DFT results

Task: estimate the PBEsol result for Hf0.5Zr0.5O2:N in the monoclinic P21/c phase, N on 3.12% of the anion sublattice, compensating V_O on 1.56% of sites (coherent with the (111) plane of the polar phase at +2% biaxial strain, in its own most stable orientation, one SQS supercell (Hf16Zr16O61N2)) (remark: not checked against measurements).
Answer: mean static permittivity (at fixed strain) 20.6, static permittivity normal to the film (at fixed strain, with its long axis at about 55° to the film's normal, its twofold axis at about 55° to the film's normal and the normal within its obtuse angle) 21.3, mean optical permittivity 5.37, lowest principal static permittivity (at fixed strain) 17.4, middle principal static permittivity (at fixed strain) 21.8 and highest principal static permittivity (at fixed strain) 22.5

Task: estimate the rev-vdW-DF2 result for the reaction CH3CH(CH3)OH* → CH3C(CH3)OH* + H* on Ru(0001) precovered with 1.3 DMBD per nm² (1.59 nm² cell, dmbd: 2,3-dimethylbutadiene) (remark: this method missed its lab check on clean surfaces' barriers; any barrier to entering the layer is left out).
Answer: energy of the transition state relative to the gas-phase reactant 0.02 eV